Calculated properties

Crystal  Space group  Case  Theory  Remark  Result
amorphous InGaO_x (In/Ga = 1/5)  -  Ga atom (neighbours O at 1.79, 1.79, 1.87 and 1.94 Å; nearest metal Ga at 2.69 Å; 2.29 Å from the defect) at interstitial H (charge +1; as a hydroxyl; nearest metals Ga at 2.3 Å, Ga at 2.5 Å, In at 2.5 Å, Ga at 2.6 Å and Ga at 3.0 Å)  r2SCAN  such values missed their lab check; a learned potential made the glass  gallium-71 quadrupolar coupling C_Q 30.9 MHz; asymmetry ηQ of the quadrupole coupling tensor 0.56
single Zn adatom on clean RuAl(110)  -  -  rev-vdW-DF2  -  shortest distance to an Ru atom at the most stable adsorption site 2.52 angstrom; vertical adatom height in the most favourable adsorption site, referenced to the clean surface's outermost atom 2.01 angstrom; net Bader charge at the lowest-energy adsorption site 0.12 e; absolute value of the Hirshfeld-projected spin moment on the adatom, most stable site 0.00 μB
alpha-quartz silica  P3_221  As_Si–S_O pair, lowest-energy configuration for each charge state  HSE06  the supercell may bias an open shell's anisotropy; not checked against measurements  algebraically smallest eigenvalue of Pij, the elastic dipole tensor, in the 0 charge state (positive if the crystal expands) 4.7 eV; intermediate principal elastic dipole component, charge 0 (sign convention: positive = expansive) 6.0 eV; largest principal value of the elastic dipole tensor in charge state 0 (positive for lattice expansion) 8.9 eV
carbon  Fd-3m  W_C center, charge state +2, off-center W, free-carrier scattering neglected, defect concentration 1×10²⁰ cm⁻³  r2SCAN + T-matrix and Boltzmann transport  this method missed its lab check on dopants that give free carriers  ⟨τph-def⁻¹⟩ at 4 THz 34 ns⁻¹; ⟨τph-def⁻¹⟩ at 6 THz 1200 ns⁻¹; ⟨τph-def⁻¹⟩ at 8 THz 180 ns⁻¹; ⟨τph-def⁻¹⟩ at 12 THz 100 ns⁻¹; ⟨τph-def⁻¹⟩ at 16 THz 200 ns⁻¹; ⟨τph-def⁻¹⟩ at 24 THz 190 ns⁻¹
amorphous InGaO_x (In/Ga = 1/2)  -  O atom (bonded to 1 In and 3 Ga at 1.86 to 2.23 Å), quenched, defect-free, sample ID 8  LAK on r2SCAN geometries  such values missed their lab check; a learned potential made the glass  ¹⁷O QCC (C_Q) 2.42 MHz
reaction HCOOH* → HCOO* + H* on Ru(0001) precovered with 0.6 p-cymene per nm²  -  1.59 nm² cell, cymene: p-cymene  harmonic transition-state theory on RPBE//rev-vdW-DF2  -  log₁₀ of the forward rate constant kf (s⁻¹) at 200 °C 11.4; log₁₀ of the forward rate constant kf (s⁻¹) at 300 °C 11.8; log₁₀ of the forward rate constant kf (s⁻¹) at 400 °C 12.0; log10 of the backward rate constant in site⁻¹ s⁻¹ at 300 °C and unit coverages 4.0
Ga vacancy near the interface between Al2SiO5 and GaN(0001)  -  depth 3.5 Å in GaN, interface 1 = Ga-polar (0001) GaN meeting Al2SiO5, 4 N nearest neighbours  HSE06  one site in one model; this method missed its lab check  Hubbard U of the defect level, U_eff, with q = -1 as the middle charge state 0.34 eV; Hubbard U of the defect level, U_eff, with q = -2 as the middle charge state 0.54 eV
the reaction SiH4* + Cl* → SiH3* + HCl* on Si-terminated CoSi2(111) precovered with 9.9 Cl per nm²  -  1.12 nm² cell  harmonic transition-state theory on r2SCAN+rVV10//rev-vdW-DF2  the same calculation in rev-vdW-DF2 missed its lab check on clean surfaces' barriers; the surface itself rearranges; the layer rearranges into a lower form than its reference; an adsorbed state may be short-lived; the layer has a lower arrangement that the search missed; the barrier may be too high, as the path starts above the reactants' lowest state; the layer rearranges into a higher form than its reference, and a lower one may exist; may include a further rebuilding of the surface  log10 of the backward rate constant in site⁻¹ s⁻¹ at 300 °C and unit coverages -8.9
gaseous TaCl4(OSiH3)  -  name: tetrachloro(siloxo)tantalum  G0W0@ωB97X-D3(BJ)//ωB97X-D3(BJ)  not checked against measurements  binding energy of the occupied level numbered 13 from the HOMO, degenerate sets counted once 16.1 eV; binding energy of the occupied level numbered 14 from the HOMO, degenerate sets counted once 19.4 eV; binding energy of the occupied level numbered 15 from the HOMO, degenerate sets counted once 24.5 eV; binding energy of the occupied level numbered 16 from the HOMO, degenerate sets counted once 25.2 eV; binding energy of the occupied level numbered 17 from the HOMO, degenerate sets counted once 31.0 eV
gas-phase reaction MoH2Cp2 + SiF(OH)(OSiH3)2 → MoH(OSiF(OSiH3)2)Cp2 + H2  -  second reactant: a molecular model of a silanol beside a fluoride; surface modeled: silica  transition-state theory with Eckart tunneling on ωB97M-V//ωB97X-D3(BJ)  not checked against measurements  log10 of the fraction of collisions leading to reaction at 100 °C (high-pressure limit) -26.7; log10 of the fraction of collisions leading to reaction at 200 °C (high-pressure limit) -22.5; log10 of the fraction of collisions leading to reaction at 300 °C (high-pressure limit) -19.8; log10 of the fraction of collisions leading to reaction at 400 °C (high-pressure limit) -17.8
amorphous In-Ga-Zn-O (In:Ga:Zn = 3:1:2)  -  O atom (bonded to 3 In and 1 Zn; 3.19 Å from the defect) at an O vacancy with one H 3.3 Å away (charge -1; as H on metal; the missing O was bonded to 3 In and 1 Zn; the metals nearest to the vacant site are In at 1.7 Å, In at 2.1 Å, In at 2.5 Å, In at 2.7 Å and Zn at 3.7 Å)  r2SCAN  such values missed their lab check; a learned potential made the glass; it may ionize in a larger cell; metals trap two of the electrons, and in HSE06 such forms are almost never as stable as charge +1  ¹⁷O QCC (C_Q) 2.27 MHz; asymmetry ηQ of the quadrupole coupling tensor 0.76
clean GaAs(111)A-2×2  -  reaction Zn(CH3)2(g) → ZnCH3* + CH3* (dissociative adsorption; ZnCH3 goes to the As atom and CH3 to the Ga atom) at two bonded surface atoms (bare Ga and bare As), 1.66 nm² cell  r2SCAN+rVV10  -  d_Zn-As (new bond, final state) 2.46 angstrom; d_C-Ga (new bond, final state) 1.97 angstrom
α-alumina  R-3c  Hg_Al center, charge 0, spin 1/2, about C1 symmetry, nucleus: O with 3 Al at 1.83 to 1.98 Å and 1 Hg at 2.05 Å, 4.13 Å from the atom with the most spin  PBEsol on HSE06 geometries  -  Fermi contact hyperfine coupling a_iso of ¹⁷O -28.2 MHz; anisotropic ¹⁷O hyperfine coupling constant b (A∥ = a + 2b) -32.1 MHz; ¹⁷O quadrupole coupling constant -4.99 MHz; local spin population from Voronoi analysis 0.188 electrons
amorphous InZnO_x (In/Zn = 1/2)  -  Zn atom (bonded to 4 O; 2.85 Å from the defect) at an O vacancy holding one H (charge +1; as H on metal; the missing O was bonded to 1 In and 3 Zn; nearest metals Zn at 1.7 Å, In at 1.9 Å, Zn at 2.2 Å, Zn at 2.7 Å and In at 3.3 Å)  r2SCAN  such values missed their lab check; a learned potential made the glass  ⁶⁷Zn C_Q -11.4 MHz; asymmetry ηQ of the quadrupole coupling tensor 0.70
O-vacancy defect in a-In-Ga-Zn-O of metal composition In:Ga:Zn = 1:3:6 (atomic)  -  number of atoms: 154, sample index: 8  HISS + transition-state theory with r2SCAN prefactors  a learned potential made the glass; not checked against measurements  activation energy for defect diffusion (charge +2, 100–400 °C) 1.01 eV; log10 of the diffusion pre-exponential factor D0 in cm²/s, charge state +2, 100 to 400 °C -1.8
gas-phase ion-pair process e⁻ + V(NCO)4 → V(NCO)3⁺ + NCO⁻ + e⁻  -  -  PBE0-D3(BJ)//ωB97X-D3(BJ)  not checked against measurements  minimum energy thermochemically required for the reaction at 0 K 8.40 eV
amorphous In-Ga-Zn oxide (In:Ga:Zn = 1:4:1)  -  Ga atom (bonded to 4 O; 2.91 Å from the defect) at interstitial H (charge -1; as H on metal; nearest metals Zn at 1.6 Å, Ga at 1.8 Å, Ga at 2.4 Å, Ga at 2.8 Å and Ga at 2.9 Å)  HSE06 on r2SCAN geometries  such values missed their lab check; a learned potential made the glass; usually not the lowest form at this charge; includes a lasting rearrangement of the glass  gallium-71 quadrupolar coupling C_Q -13.8 MHz
GB diffusion of S in the Σ5 (210)[001] symmetric tilt GB of fcc Ir  -  -  PBEsol  the same calculation in r2SCAN missed its lab check  relative energy of substitutional S, referenced to the most stable S state there 0.00 eV; excess energy of the S_Ir–V_Ir defect complex over the most favorable S state there 0.81 eV; relative energy of the S interstitial or interstitialcy, referenced to the most stable S state there 0.45 eV
niobium nitride  Fm-3m  relaxed [111] tensile loading at a fixed hydrostatic pressure of 4 GPa, with the pressurized crystal as the stress and strain reference  r2SCAN  in r2SCAN the structure is unstable, or nearly so, even before it's strained  length of the most stretched Nb–N bond at 42.5% tensile strain 2.437 angstrom; length of the most stretched Nb–N bond at 45% tensile strain 2.459 angstrom; length of the most stretched Nb–N bond at 47.5% tensile strain 2.481 angstrom; length of the most stretched Nb–N bond at 50% tensile strain 2.503 angstrom; length of the most stretched Nb–N bond at 52.5% tensile strain 2.526 angstrom; length of the most stretched Nb–N bond at 55% tensile strain 2.549 angstrom
interstitial F at the coincidence interface of IrAl(110) with Ta-terminated WC-type TaN(0001)  -  one solute atom per 1.14 nm², matched at 9:16 surface cells, rotated by 5.9°, TaN strained by -0.4% and -4.2%  r2SCAN  not checked against measurements; an idealized interface, with no sites tried inside the TaN  E_seg at the most stable site, relative to a bulk IrAl interstitial site (negative = bound) -2.90 eV
luzonite Ga3AlAs4  -  Cr_Al center, ordered phase of the alloy, optimal growth conditions for incorporation, chemical potentials of -0.75 eV (Cr) and -1.21 eV (Al) relative to their elemental references  r2SCAN with HSE06 band edges  not checked against measurements  E_f(q = +1, EF = E_VBM) 0.99 eV; E_f(q = 0, EF = E_VBM) 1.41 eV; E_f(q = -1, EF = E_VBM) 2.37 eV; E_f(q = -2, EF = E_VBM) 3.95 eV; energy of defect formation with the Fermi level at the gap centre 1.41 eV
gallium phosphide  -  Sb_Ga center, spin magnetic moments of 0 and 1 μB in charge states +2 and +1, respectively  DD-r2SCAN  from an extrapolated curve; such barriers missed their lab check, and real ones can be far lower  ΔEb for electron capture, q = +2 (classical, from potential energy curves along the configuration coordinate) 2.00 eV
gas-phase dissociative electron attachment e⁻ + MgCp(tBu) → Mg(tBu)⁻ + Cp  -  -  PBE0-D3(BJ)//ωB97X-D3(BJ)  not checked against measurements  minimum energy thermochemically required for the reaction at 0 K 2.48 eV
a Ga vacancy near the interface of SiO2 on the polar faces of GaN  -  5.9 Å into the GaN from interface 1, the Ga face, (0001), of GaN against SiO2, at a site bonded to 4 N  HSE06  one site in one model; the defect moves or rebonds away from this site; not converged with the cell's size; an unsure charge correction; this method missed its lab check  thermodynamic transition level ε(+3/+2) relative to the valence band maximum of amorphous SiO2 1.86 eV; trap depth below the conduction band of amorphous SiO2, +3/+2 transition 5.61 eV
gaseous Ru(Me-amd)  -  name: (N,N'-dimethylacetamidinato)ruthenium  binary-encounter-Bethe (BEB) theory on G0W0 levels//ωB97X-D3(BJ)  not checked against measurements; a ground state's spin is unsure  Maxwellian EII rate coefficient at kT_e = 2 eV 2.4e-15 m³/s; Maxwellian EII rate coefficient at kT_e = 3 eV 1.2e-14 m³/s; Maxwellian EII rate coefficient at kT_e = 5 eV 5.3e-14 m³/s; Maxwellian EII rate coefficient at kT_e = 10 eV 2.1e-13 m³/s
an extra Ag atom in porous organosilicate glass (SiCOH) with two methyl groups to three Si  -  Fermi level at mid-gap  r2SCAN+rVV10 on r2SCAN geometries  not checked against measurements; the glass is a bond-switching model  stable charge state q 1 e
reaction in which aqueous acid, as H3O⁺, hydrolyzes the Zr–N bond of a ZrF3-NHZr(OH)3 cluster mimicking an oxidized zirconium nitride surface  -  hydrolysis reaction, 3 additional explicit waters, etchant concentration 1 mol/L  ωB97M-V/SMD//B3LYP-D4  this method missed its lab check; includes the metal's uptake of water; the metal may hold too few waters; forms with a further bridge, which can be much lower, were left out  Gibbs energy change ΔG for forming the prereaction complex from the separated reactants at 25 °C -190.0 kJ mol⁻¹; Gibbs energy of the transition state relative to the separated reactants (Zr-N breaking and H transfer, 25 °C) -127.5 kJ mol⁻¹
RhSi  Pnma  dissolved Ag, rich limits set by the pure elements or spontaneous vacancies, ignoring other compounds  r2SCAN  this method missed its lab check; this route is in doubt  activation energy for Rh-vacancy-mediated diffusion at equilibrium under Rh-rich conditions, referenced to the most stable site 6.36 eV; equilibrium activation energy for diffusion by the Rh vacancy mechanism, relative to its most stable site (Si-rich limit) 4.09 eV
o-hafnium oxide  Pca2_1  F_O–Mg_Hf pair, charge 0, spin 1/2, on the O site with 3 Hf at a mean 2.10 Å, about C1 symmetry, nucleus: O with 3 Hf at 2.02 to 2.21 Å, 2.6 Å from the atom with the most spin  HSE06  this charge is never the stable one; the electron may be partly the host's own  ¹⁷O HFC principal value Aii (lowest in magnitude) -1.12 MHz; ¹⁷O A-tensor eigenvalue of intermediate magnitude -1.34 MHz; ¹⁷O A-tensor eigenvalue of largest magnitude -35.5 MHz; core correction A1c to the ¹⁷O Fermi-contact hyperfine coupling 9.50 MHz
AlAs (001) (clean, c(4x4) beta reconstruction)  -  reaction Ga(CH3)3(g) → Ga(CH3)2* + CH3* (dissociative adsorption) at the two atoms of one dimer (bare As and bare As), site: central dimer of a block, cell area: 1.28 nm²  r2SCAN+rVV10  -  ΔZPE‡ (transition state minus adsorbed state) 0.00 eV; zero-point vibrational energy (ZPVE) correction to the TS energy, relative to the separated reactants 0.05 eV; change in the pre-reaction adsorption energy on including ZPE 0.04 eV; difference in zero-point energy between the product and the separated reactants (product minus reactants) 0.10 eV
(Mg,Ta)-codoped HfO2 in the non-polar Pbcn phase, with Mg on 6.25% and Ta on 12.5% of cation sites  -  fully relaxed, single Hf26Ta4Mg2O64 SQS  r2SCAN  not checked against measurements  pseudocubic lattice parameter, shortest axis 4.873 angstrom; length of the middle pseudocubic axis 5.199 angstrom; longest edge of the pseudocubic cell 5.726 angstrom
Si vacancy decorated with 3 H atoms near the interface of Si3N4 on Si(001)  -  3.8 Å on the silicon side of interface no. 1  r2SCAN  one site in one model; this method missed its lab check  bond length Si-H (q = 0) 1.487 angstrom; harmonic Si-H bond-stretching frequency, q = 0 2181 cm^-1; anharmonic ν̃(Si–H) stretch, charge state 0 2107 cm^-1; harmonic vibrational frequency of the Si-D stretch, charge 0 1569 cm^-1; anharmonic Si-D stretching frequency, charge state 0 1531 cm^-1